DFT results

Task: estimate the RPBE result for a D024 HfPd<sub>3</sub>(0001) slab (remark: on the second side of (0001), next to Pd).
Answer: barrier to splitting gaseous H2 in RPBE 0.39 eV and transition-state energy for splitting H2 in RPBE 0.39 eV

Q: What does RPBE give for the (010) surface of Ag2HgSnSe3S in Cm (remark: on (010), next to Hg and Se)?
A: The barrier to splitting gaseous H2 in RPBE is 1.145 eV, the transition-state energy for splitting H2 in RPBE is 1.14 eV and the energy of H2's fragments side by side in RPBE is 0.75 eV.

Q: What does RPBE give for the (110) surface of Ca4ZnIn3 in P4/mmm (remark: on (110), nearest to Ca)?
A: The barrier to splitting gaseous H2 in RPBE is 0.33 eV and the transition-state energy for splitting H2 in RPBE is 0.33 eV.

Task: estimate the RPBE result for a tetragonal Pt<sub>2</sub>AgH<sub>2</sub>(001) slab in I4/mmm, no. 139 (remark: on (001), nearest to Pt).
Answer: barrier to splitting gaseous H2 in RPBE 0.47 eV, transition-state energy for splitting H2 in RPBE 0.47 eV and energy of H2's fragments side by side in RPBE -0.66 eV

Task: estimate the RPBE result for a tetragonal CaRhH<sub>2</sub>(101) slab in P4/mmm, no. 123 (remark: on the CaRhH side of (101), nearest to Rh).
Answer: barrier to splitting gaseous H2 in RPBE 0.18 eV and transition-state energy for splitting H2 in RPBE 0.18 eV

Task: estimate the RPBE result for the (001) surface of Pd13Se2 in P-1 (remark: on (001), next to Pd).
Answer: barrier to splitting gaseous H2 in RPBE 0.01 eV, barrier to splitting adsorbed H2 in RPBE 0.21 eV, transition-state energy for splitting H2 in RPBE 0.01 eV and energy of H2's fragments side by side in RPBE -0.47 eV

Q: What does RPBE give for a tetragonal Fe<sub>3</sub>Pd<sub>4</sub>(001) slab in I4/mmm, no. 139 (remark: on (001), next to Pd)?
A: The barrier to splitting gaseous H2 in RPBE is 0.46 eV and the transition-state energy for splitting H2 in RPBE is 0.46 eV.

Q: What does RPBE give for an orthorhombic CaGd<sub>2</sub>Ni<sub>2</sub>Sn<sub>7</sub>(151) slab in Cmmm, no. 65 (remark: on (151), next to Ni)?
A: The barrier to splitting gaseous H2 in RPBE is 0.364 eV and the transition-state energy for splitting H2 in RPBE is 0.36 eV.

Task: estimate the RPBE result for the (001) surface of Ni2InGe in P21/m (remark: on (001), next to Ni).
Answer: barrier to splitting gaseous H2 in RPBE 0.62 eV and transition-state energy for splitting H2 in RPBE 0.62 eV

Q: What does RPBE give for a tetragonal NiCdIn<sub>4</sub>(110) slab in I4/mcm, no. 140 (remark: on the second side of (110), next to Ni)?
A: The barrier to splitting gaseous H2 in RPBE is 0.47 eV, the transition-state energy for splitting H2 in RPBE is 0.47 eV and the energy of H2's fragments side by side in RPBE is 0.29 eV.

Task: estimate the RPBE result for a tetragonal Mg<sub>2</sub>Ag<sub>3</sub>(110) slab in I4/mmm, no. 139 (remark: on (110), next to Ag and Mg).
Answer: barrier to splitting gaseous H2 in RPBE 1.02 eV and transition-state energy for splitting H2 in RPBE 1.02 eV

Task: estimate the RPBE result for a monoclinic Cu<sub>2</sub>CdGeTeSe<sub>3</sub>(010) slab in Cm, no. 8 (remark: on (010), next to Cu).
Answer: barrier to splitting gaseous H2 in RPBE 1.01 eV and transition-state energy for splitting H2 in RPBE 1.01 eV

Task: estimate the RPBE result for a low-temperature orthorhombic La<sub>2</sub>CuO<sub>4</sub>(010) slab (remark: on (010), next to La and O).
Answer: barrier to splitting gaseous H2 in RPBE 0.17 eV, barrier to splitting adsorbed H2 in RPBE 0.29 eV, transition-state energy for splitting H2 in RPBE 0.17 eV and energy of H2's fragments side by side in RPBE -0.10 eV

Q: What does RPBE give for an orthorhombic La<sub>2</sub>SnAs(111) slab in Cmcm, no. 63 (remark: on (111), next to La and Sn)?
A: The barrier to splitting gaseous H2 in RPBE is 0.347 eV, the transition-state energy for splitting H2 in RPBE is 0.35 eV and the energy of H2's fragments side by side in RPBE is 0.19 eV.

Q: What does RPBE give for the (120) surface of BaNb2O6 in Pbam (remark: on (120), next to Nb and O)?
A: The barrier to splitting gaseous H2 in RPBE is 0.72 eV, the transition-state energy for splitting H2 in RPBE is 0.72 eV and the energy of H2's fragments side by side in RPBE is 0.57 eV.

Q: What does RPBE give for an orthorhombic Cd<sub>2</sub>GeAs<sub>4</sub>(001) slab in Pnma, no. 62 (remark: on (001), next to As and Cd)?
A: The barrier to splitting gaseous H2 in RPBE is 1.18 eV, the transition-state energy for splitting H2 in RPBE is 1.18 eV and the energy of H2's fragments side by side in RPBE is 0.75 eV.

Task: estimate the RPBE result for a monoclinic Mn<sub>3</sub>Ga<sub>2</sub>Al<sub>2</sub>(112) slab in C2/m, no. 12 (remark: on (112), nearest to Mn).
Answer: barrier to splitting gaseous H2 in RPBE 0.13 eV